iron oxide (Fe3O5) (#12) / r2SCAN / mean atomic volume: 11 Å³ per atom
Mn(OH)Cl (Pmn21) / r2SCAN+U+rVV10 / energy relative to the most stable decomposition products: 31 meV atom⁻¹